First-principles data

r2SCAN on r2SCAN+rVV10 geometries gives a surface F atom (bonded to Hf; accepting an H bond from F; 1.5 Å below the adsorbate-free surface's top heavy atom) beside intact adsorbed HF on amorphous HfO2 with 6.7 F per nm² (coverage 0.84 per nm²) (remark: one small patch, and a learned potential made the glass; the surface is metastable, as it has a lower form; at best metastable, as a reacted form is lower; a bond of the surface opens) a ground-state partial charge on F from Bader analysis of -0.75 e and a F Bader charge (core-hole state, incl. hole charge) of 0.02 e.